At the DFT-r2SCAN level, Cs2Sr2(CO3)3 in I213 shows a ΔHf of -2.24 eV/atom.

At the DFT-r2SCAN level, ZnSc₂GeO₆ in R3 shows a ΔHf of -2.76 eV/atom.

At the DFT-r2SCAN level, TlBa₂PrCu₂O₇ in P4/mmm shows a ΔHf of -2.01 eV/atom.

Experiment gives DyAs (Fm-3m) a formation enthalpy of -78.1 kcal/mol (NaCl structure). According to DFT-r2SCAN, rocksalt DyAs has a ΔHf of -1.82 eV/atom.

Experimentally, LiTaO3 (hexagonal, R3c) has a formation enthalpy of -2.9418 eV/atom (298 K). At the DFT-r2SCAN level, LiTaO₃ in Pnma shows a ΔHf of -2.83 eV/atom.

According to DFT-r2SCAN, Ag₆GeO₄(SO₄) in I4₁/amd has a ΔHf of -0.86 eV/atom.

According to DFT-r2SCAN, NaGe₃P₃ in Pmc2₁ has a ΔHf of -0.22 eV/atom.

At the DFT-r2SCAN level, ordered Cd₀.₇₅Zn₀.₂₅O in P-43m shows a ΔHf of -1.27 eV/atom.

At the DFT-r2SCAN level, CaCoN in P4₂/mmc shows a ΔHf of -0.71 eV/atom.

At the DFT-r2SCAN level, K₂ZrF₆ in C2/c shows a ΔHf of -3.70 eV/atom.

According to r²SCAN+rVV10, Tl2C2O4 in P21/c has a ΔHf of -1.15 eV/atom.

According to r²SCAN+rVV10, P₂S₇ in P2₁/c has a ΔHf of -0.17 eV/atom.

According to DFT-r2SCAN, TiNb₂O₇ in Cm has a ΔHf of -3.00 eV/atom.

At the r²SCAN+rVV10 level, LiTi₃Se₆ in P-3m1 shows a ΔHf of -1.35 eV/atom.

At the DFT-r2SCAN level, BaSrHfSnO6 in F-43m shows a ΔHf of -3.06 eV/atom.

According to DFT-r2SCAN, LiYF4 in I41/a has a ΔHf of -4.06 eV/atom.

At the DFT-r2SCAN level, Sr₂Al₂O₅ in Ima2 shows a ΔHf of -3.21 eV/atom.

At the r²SCAN+rVV10 level, CdSnAsP in R3m shows a ΔHf of -0.12 eV/atom.

According to r²SCAN+U, MgMnP₂O₇ in C2 has a ΔHf of -2.67 eV/atom.

At the DFT-r2SCAN level, CuRhGeS₄ in Imma shows a ΔHf of -0.55 eV/atom.

At the r²SCAN+rVV10 level, BaSnS3 in Pnma shows a ΔHf of -1.37 eV/atom.

According to DFT-r2SCAN, ZnInGaS₄ in I-4 has a ΔHf of -0.86 eV/atom.

At the DFT-r2SCAN level, LaAgF₄ in P4/mmm shows a ΔHf of -3.33 eV/atom.

At the r²SCAN+U level, TaVO4 in P21/c shows a ΔHf of -2.95 eV/atom.